DFT results

When the band of the antisymmetric C-H stretch of CH3 bonded to N (the higher in wavenumber of 2 such; 5 modes per cell) at the reacting site after the step Mg-O-H* + Hf(NMe2)4 → Mg-O-Hf(NMe2)3* + HNMe2 (earlier: MgCp2 binds at O-H and loses Cp as CpH, then H2O replaces the grafted group's Cp with OH, releasing CpH) on α-cristobalite SiO2(101) with 4.9 single silanols per nm² (1.6 nm² cell) is calculated with DFT (PBEsol) (remark: not checked against measurements; the product may have lower forms), the I_IR per cell (E ⊥ surface) is 17 km/mol.